First-principles data

r²SCAN+rVV10 predicts that the reaction Ti(NMe2)4 → Ti(NMe2)3* + NMe2* (dissociative adsorption) on clean InAs(110) (1.57 nm² surface cell) (remark: the saddle covers only a later part of the step) has a Bader net atomic charge on the reacting In atom, transition state of 1.01 e, a Bader net atomic charge on the reacting As atom, transition state of -0.98 e, a Bader net atomic charge on the reacting Ti atom, transition state of 1.98 e and a Bader net atomic charge on the reacting N atom, transition state of -1.17 e. r²SCAN+rVV10 gives the reaction H2(g) + C2H5* → H* + C2H6(g) (exchange with a surface group; the molecule's H atom bonds to the surface group's C atom, and the rest of the molecule stays on the surface) at a surface In atom on otherwise clean InN(10-10) surface (H adsorbed on a neighbouring N atom, 1.61 nm² slab cell) a Bader net atomic charge on the reacting In atom, transition state of 1.55 e and a Bader net atomic charge on the reacting C atom, transition state of -0.35 e.